DFT results

r2SCAN+U predicts that Na2TiCl4 (Pbam, no. 55) has a bulk modulus K of 29 GPa.
r²SCAN predicts that ScZr3 (Pmm2, no. 25) has a bulk modulus K of 85 GPa.
r²SCAN gives Sc2FeSi2 (C2/m, no. 12) a bulk modulus K of 110 GPa.
r²SCAN gives ordered MnGa0.5Al0.5 (Pmmm, no. 47) a bulk modulus K of 101 GPa.